First-principles data

Sr4RhSn (space group C2/c) | DFT (r2SCAN) | electric field gradient (EFG) V$_{zz}$ at rhodium nuclei: -8.42 ×10²¹ V/m² | EFG asymmetry parameter η at the Rh site: 0.33 | electric field gradient (EFG) V$_{zz}$ at tin nuclei: 14.4 ×10²¹ V/m² | EFG asymmetry parameter η at the Sn site: 0.16
CaPt2Zn2 (space group I4/mmm) | DFT (r2SCAN) | Im ε$_{inter}$ at ħω = 0.5 eV: 55 | Im ε$_{inter}$ at ħω = 0.75 eV: 36 | Im ε$_{inter}$ at ħω = 1 eV: 35 | Im ε$_{inter}$ at ħω = 1.25 eV: 33 | Im ε$_{inter}$ at ħω = 1.5 eV: 28 | Im ε$_{inter}$ at ħω = 2 eV: 16
Ge$_3$HfIr$_4$Y$_2$ (space group P$\bar{4}$m2, No. 115) | DFT (r2SCAN) | average imaginary part of the interband relative permittivity (800–2500 nm): 25
CaO$_4$Zn$_3$ (space group Amm2, No. 38) | DFT (r2SCAN) | density: 4.99 g/cm3
Ir$_3$LaRh$_2$ (space group P6/mmm, No. 191) | DFT (r2SCAN) | DOS at the Fermi level (SOC included): 1.16 per eV per atom | spin-orbit-corrected cohesive energy E$_{coh}$: 5.99 eV atom⁻¹
Cu2F5 (space group P-1) | r²SCAN shifted to the HSE06 gap | n(0): 3.27 | high-frequency dielectric constant ε$_∞$: 10.7 | refractive index n (λ = 589 nm): 2.14 | Δn(λ → ∞): 1.741 | birefringence (λ = 589 nm): 0.485 | photon energy hν at the 1 per micron onset of direct absorption: 0.61 eV
CaAcPuO6 (space group P-31c) | r²SCAN+U | closest Pu–O contact distance: 2.00 Å | closest Ca–O contact distance: 2.32 Å | closest Ac–O contact distance: 2.54 Å
CoF$_6$Fr (space group P$\bar{1}$, No. 2) | r²SCAN+U | mean atoms-in-molecules (AIM) charge on Fr: 1.00 e | mean atoms-in-molecules (AIM) charge on Co: 2.14 e | mean atoms-in-molecules (AIM) charge on F: -0.52 e
KAuI6 (space group P-1) | r²SCAN+rVV10 | electric field gradient (EFG) V$_{zz}$ at potassium nuclei: 1.20 ×10²¹ V/m² | EFG asymmetry parameter η at the K site: 0.75 | K quadrupolar coupling constant C$_Q$ (absolute value): 1.75 MHz | K NQR frequency ν$_{NQR}$ (highest line): 0.954 MHz
hollandite-type Cr$_4$O$_8$Rb | r²SCAN+U | solar absorptance of an opaque sample: 76 % | T$_{vis}$ of a 10 nm film: 87 % | spectral extent of optical hyperbolicity: 0.00 eV | average imaginary part of the interband relative permittivity (800–2500 nm): 9.4
Sr2PdPt3Sn4 (space group P-4m2) | DFT (r2SCAN) | n(Sn 5p) per atom summed over filled states: 2.9 | centroid of the occupied Sn 5p PDOS (E$_F$ = 0): -3.19 eV
AsCu$_2$SSe$_2$ (space group Cmc2$_1$, No. 36) | DFT (r2SCAN) | mean Bader atomic volume of copper: 14.6 Å3 | mean Bader atomic volume of arsenic: 23.4 Å3 | mean Bader atomic volume of selenium: 27.0 Å3 | mean Bader atomic volume of sulfur: 25.4 Å3